DFT results

Cl-covered Si(111), reaction SiH4(g) + Cl* → H* + SiH3Cl(g) (exchange with a surface group; the two bonds swap partners) at a surface Si atom, 1.15 nm² cell by transition-state theory on r2SCAN+rVV10 (remark: not checked against measurements) → log10 of the number of barrier crossings per second per free site from the gas at 1 Torr, 400 °C -12.8, log10 of the number of barrier crossings per second per free site from the gas at 1 Torr, 600 °C -9.3, log10 of the number of barrier crossings per second per free site from the gas at 1 Torr, 800 °C -7.0, log10 of the number of barrier crossings per second per free site from the gas at 1 Torr, 1000 °C -5.5
amorphous SiO2 with 4.1 OH per nm², etch step (*O)SiF3 + HCl(g) → *OH + SiClF3(g) (HCl breaking the last Si-O back bond; once the site has reacted with 2 HF), at a site where one Si atom starts bonded to F at 1.56, F at 1.57, F at 1.57, O at 1.60 Å, 1.45 nm² cell by transition-state theory on ωB97M-V//r2SCAN+rVV10 (remark: r2SCAN+rVV10 missed its lab check on barriers; one patch of a glass that a learned potential made; one site of one small amorphous model; the surface is metastable, as it has a lower form) → common logarithm of the reaction frequency per free site in s⁻¹ at 25 °C, gas supplied at 1 Torr -16.5, common logarithm of the reaction frequency per free site in s⁻¹ at 250 °C, gas supplied at 1 Torr -8.6, common logarithm of the reaction frequency per free site in s⁻¹ at 600 °C, gas supplied at 1 Torr -4.3, log10 of the unimolecular rate constant in s⁻¹ at 25 °C, adsorbed state to transition state -12.4, log10 of the unimolecular rate constant in s⁻¹ at 250 °C, adsorbed state to transition state -2.1, log10 of the unimolecular rate constant in s⁻¹ at 600 °C, adsorbed state to transition state 3.3